compound  symmetry  functional  computed E_gap [eV]
La2YInO6  P21/c  HSE  5.68